amorphous SiO2 with 4.1 OH/nm², reaction [C4H7O2]* + Mo(CO)6 → [C4H7O2]Mo(CO)5* + CO at a full inhibitor layer of butanoic acid (bound by nPrCOOH + OH* → C4H7O2* + H2O; 3.4 per nm²), at a gas pressure of 10 Pa, in a 1.45 nm² simulation cell / transition-state theory on r²SCAN+rVV10 (remark: not checked against measurements; an unconfirmed saddle; one patch of a glass that a learned potential made; the separated products may be too high; the slab has a lower form; with estimated vibrations) / log10 of the net turnover frequency in s⁻¹ at 150 °C, neglecting competing reactions -5.7 / log10 of the net turnover frequency in s⁻¹ at 250 °C, neglecting competing reactions -4.6 / log10 of the net turnover frequency in s⁻¹ at 350 °C, neglecting competing reactions -3.8